alpha-hexaboron monoxide, under uniaxial strain of -1.5% in the [0001] direction by SCAN (remark: doubtful) => hole effective mass (harmonic mean over directions) 0.500 mₑ
ordered WSe1.5Te0.5 (#187), ordered P3m1 structure with 15% unlike-atom pairs by PBE+D3(BJ) => hole effective mass (harmonic mean over directions) 0.602 mₑ, Hill-averaged shear modulus G_H 44.27 GPa, Young's modulus (Voigt–Reuss–Hill average) 105.1 GPa, max. Γ phonon freq. (computed cell) 300.6 cm⁻¹, configurational energy relative to the ordered P-3m1 structure containing 20% unlike pairs -0.288 meV/atom, ν (Hill average) 0.187
K4Cl3Br (Pmmm) by LDA => hole effective mass (harmonic mean over directions) 0.910 mₑ
anatase-type ZrO2 (I41/amd) by SCAN (remark: doubtful) => hole effective mass (harmonic mean over directions) 1.204 mₑ
AlB2N2P (Cm) by r²SCAN+D3(BJ) (remark: doubtful) => hole effective mass (harmonic mean over directions) 0.513 mₑ
GeZr2O6 (Immm), on the lattice of HfZr2O6 by revPBE (remark: doubtful) => hole effective mass (harmonic mean over directions) 0.877 mₑ
Ga2AlN3 (P3m1), +3% biaxial strain in the (0001) plane by PBE => hole effective mass (harmonic mean over directions) 0.437 mₑ, strain energy per atom 25.44 meV/atom, mean in-plane stress σ_∥ (positive = tensile) 11.52 GPa
hexagonal boron nitride, under uniaxial strain of +1.6% in the [1-100] direction by GFN1-xTB (tight binding) (remark: doubtful) => hole effective mass (harmonic mean over directions) 1.265 mₑ